Computed values

Q: What does r²SCAN+D3(BJ) give for an atomically thin sheet of zirconium tin platinum sulfide Zr2SnPtS8 [C2/m] (1 layer)?
A: The electron affinity χ is 5.46 eV.

Q: What does PBE0@PBE give for an atomically thin sheet of lead tin oxide Pb3SnO4 [Pm] (2 layers) (remark: doubtful)?
A: The electron affinity χ is 2.83 eV.

Task: estimate the r2SCAN result for a (11-20)-oriented surface of cadmium zinc telluride Cd4ZnTe5 [R3m] (9.1 Å film).
Answer: electron affinity χ 3.65 eV

Task: estimate the SCAN result for an atomically thin sheet of zinc diiodide [P4_2/nmc] (3 layers).
Answer: electron affinity χ 3.30 eV

Task: estimate the r²SCAN+D3(BJ)-ATM result for hafnium titanate (100) [C2/m] (18.3 Å film).
Answer: electron affinity χ 3.40 eV

Task: estimate the PBE result for hafnium germanate (100) [Cmmm] (9.9 Å film).
Answer: electron affinity χ 7.03 eV

Q: What does PBEsol give for AlGa2PAs2 (11-20) [P3m1] (10.0 Å film)?
A: The electron affinity χ is 4.45 eV.

Task: estimate the r²SCAN+rVV10 result for rock-salt cadmium(II) oxide (001) (18.8 Å film).
Answer: electron affinity χ 4.81 eV